First-principles data

With DFT-r2SCAN, we obtain for NiCu₂W (I4/mmm) a cell volume per atom of 12.2 A^3/atom.